Computed values

Cd2ZnS2Te in P3m1 by Stillinger-Weber (force field) -> lowest ω$_{opt}$(Γ) (< 0 if imaginary) 61.76 cm-1